| formula | symmetry | theory | heat of formation [eV/atom] | lab value |
|---|---|---|---|---|
| zinc telluride (ZnTe) | No. 216 | r2SCAN+rVV10 | -0.53 | formation enthalpy -120 kJ/mol (zincblende (B3), 298 K) |